First-principles data

Compound, Symmetry, Case, Method, Specific surface energy [J m⁻²]
trigonal AuSi2P3, "P3m1, #156", (01-11) surface plane, DFT (r2SCAN), 0.50
cubic NaNbSb2O6, "Pa-3, #205", (1 0 0) surface plane, r2SCAN+U, 0.65